We ran optB88-vdW//rev-vdW-DF2 on the reaction Al(CH3)2* + MoO2Cl2* → Al(CH3)2Cl* + MoO2Cl* on Mo(110) (remark: this method puts whole depositions too far uphill) and found that its ΔE_rxn (species adsorbed separately) is 0.01 eV.

We ran rev-vdW-DF2 on the reaction Ru(chd)* + O* → Ru* + cyclo[CH(O)CH2CH2CHCHCH]* on Ru(10-15) (chd: 1,3-cyclohexadiene) (remark: this method puts whole depositions too far uphill) and found that its ΔE_rxn (species adsorbed separately) is 1.35 eV.